Calculated properties

When ordered LaAs$_{0.5}$Sb$_{0.125}$P$_{0.375}$ (I4/mmm, #139) is calculated with DFT-r2SCAN, the mixing energy relative to La$_{2}$AsSb and La$_{2}$AsP in the P4/mmm structure is 3.336 meV atom⁻¹.